First-principles data

| crystal | system | theory | remark | binding energy E$_{b}$ of the gallium 2p3/2 level with respect to the vacuum level of the surface without adsorbates (calibrated to one measured line) [eV] |
|---|---|---|---|---|
| (101) surface of α-cristobalite SiO$_{2}$ with a single-silanol density of 4.9 nm⁻² | Ga atom (in CH5GaN; bonded to N and C, and to 2 O of the surface) of the adsorbed product of the step O-GaMe2* + NH3 → O-GaMe(NH2)* + CH4 (earlier: GaMe3 binds at O-H and loses Me as CH4), at a coverage of 0.61/nm² | r²SCAN ΔSCF on r²SCAN+rVV10 geometries | its lab check passed, but had no case like this; its calibration, in a metal, may not carry over; the product may have lower forms | 1123.68 |
| clean β-Ga$_{2}$O$_{3}$(010) surface | surface Ga atom (bonded to 3 O, and to I of the adsorbate; 0.2 Å above the adsorbate-free surface's top heavy atom) beside reacted SiH2I2 (split into SiH2 (on O) and 2 × I (on Ga)), at a coverage of 0.73/nm² | HSE06 ΔSCF on r²SCAN+rVV10 geometries | its lab check passed, but had no case like this; the surface is metastable, as it has a lower form; its calibration, in a metal, may not carry over; other products may be lower | 1122.93 |
| clean monoclinic HfO$_{2}$(-111) surface | Ga atom (in C4H10Ga; bonded to 2 C, and to 2 O of the surface) of the adsorbed product of the step GaEt3 → GaEt2* + Et*, at a coverage of 0.76/nm² | HSE06 ΔSCF on r²SCAN+rVV10 geometries | its lab check passed, but had no case like this; its calibration, in a metal, may not carry over; the product may have lower forms | 1122.05 |
| clean GaAs(110) surface | surface Ga atom (bonded to 3 As, and to I of the adsorbate; 0.2 Å below the adsorbate-free surface's top heavy atom) beside reacted SiH2I2 (split into H2ISi (on As) and I (on Ga)), at a coverage of 0.74/nm² | PBEsol ΔSCF on r²SCAN+rVV10 geometries | its lab check passed, but had no case like this; its calibration, in a metal, may not carry over; other products may be lower | 1121.85 |
| hydroxylated monoclinic ZrO2(-111), with 2.3 terminal OH, 2.3 bridging OH and 2.3 H2O per nm² | Ga atom (in C2H6Ga; bonded to 2 C, and to 2 O of the surface) of the adsorbed product of the step O-H* + GaMe3 → O-GaMe2* + CH4, coverage 0.75 per nm² | r²SCAN ΔSCF on r²SCAN+rVV10 geometries | its lab check passed, but had no case like this; its calibration, in a metal, may not carry over; the product may have lower forms | 1121.70 |
| clean GaN(10-10) surface | surface Ga atom (bonded to 3 N, and to F of the adsorbate; 0.1 Å below the adsorbate-free surface's top heavy atom) beside intact adsorbed MoF6, at a coverage of 1.01/nm² | HSE06 ΔSCF on r²SCAN+rVV10 geometries | its lab check passed, but had no case like this; its calibration, in a metal, may not carry over | 1122.05 |